Calculated properties

PBE run on S4 Sn1 Ti1 (#74), -0.75% biaxial strain in the (100) plane finished: a-axis lattice constant = 7.003 Å, lattice parameter b = 7.379 Å, length of lattice vector c = 10.31 Å, D_calc = 3.677 g/cc, average nearest-neighbor distance = 2.479 Å, minimum first-shell distance around S = 2.443 Å
PBEsol run on Cu1 P4 Sn2 Tl1 (#82) finished: formation energy per atom = -0.03 eV atom⁻¹
PBE run on Bi2SeTe2, sheet (remark: doubtful) finished: ionization potential (IP) = 5.90 eV
PBE run on Cd1 Cl4 Mg1, 2D sheet, on the lattice of MgZnCl4 finished: conduction band minimum below the vacuum level = 3.28 eV